Simulation summary

## a free-standing (011) film of 8 cation layers cut from polar orthorhombic (Pca21) Hf0.5Zr0.5O2, polar axis c, Hf and Zr in alternate planes, with 1 NH3 taken up on each face per 37 Å² cell
r2SCAN+rVV10 results
remark: not checked against measurements; it may have no barrier to the lower form; only metastable
cation layer 1 effective coordination number (layers numbered from the +P face): 5.8
cation layer 2 effective coordination number (layers numbered from the +P face): 6.9
cation layer 3 effective coordination number (layers numbered from the +P face): 6.3
cation layer 4 effective coordination number (layers numbered from the +P face): 6.5
cation layer 5 effective coordination number (layers numbered from the +P face): 6.3
cation layer 6 effective coordination number (layers numbered from the +P face): 6.6

## a free-standing (100) film of 6 cation layers cut from monoclinic (P21/c) HfO2, with 2 H2O taken up on each face per 27 Å² cell
r2SCAN+rVV10 results
remark: not checked against measurements
effective co-ordination number of cation layer 1, counting inwards from each face and averaging the two: 6.8
effective co-ordination number of cation layer 2, counting inwards from each face and averaging the two: 6.75
effective co-ordination number of cation layer 3, counting inwards from each face and averaging the two: 6.8

## slab model of the antipolar orthorhombic Pbca ZrO₂ (010) surface (free-standing, 6 cation layers), hkl in the 10.1 × 5.3 × 5.1 Å cell setting, NH-for-O substitution at 2 per 51 Å² on each face
r2SCAN+rVV10 results
remark: not checked against measurements
effective co-ordination number of cation layer 1, counting inwards from each face and averaging the two: 5.3
effective co-ordination number of cation layer 2, counting inwards from each face and averaging the two: 6.7
effective co-ordination number of cation layer 3, counting inwards from each face and averaging the two: 6.8

## freestanding anatase (I41/amd) TiO₂ (101) slab with 4 cation layers, ε∥ = -2% (biaxial), no surface passivation
r2SCAN+rVV10 results
remark: not checked against measurements
effective co-ordination number of cation layer 1, counting inwards from each face and averaging the two: 5.1
effective co-ordination number of cation layer 2, counting inwards from each face and averaging the two: 5.9